First-principles data

When IrRh2V in P4/mmm is calculated with LDA (remark: doubtful: it includes the strain energy of another functional's geometry), the energy of mixing from VIr3 and VRh3 in the Pm-3m structure is -3.901 meV/atom.